| formula | system | method | H-N distance (bond that the reaction forms) [Å] | H-N Mayer bond order (bond that the reaction forms) |
|---|---|---|---|---|
| the reactant complex of the gas-phase protolysis Ir(Me-amd)(CO)2 + CH3OH → Ir(CH3O)(CO)2 + HMe-amd | singlet; HMe-amd: N,N'-dimethylacetamidine, Me-amd: N,N'-dimethylacetamidinate | ωB97X-D3(BJ) | 2.75 | 0.00 |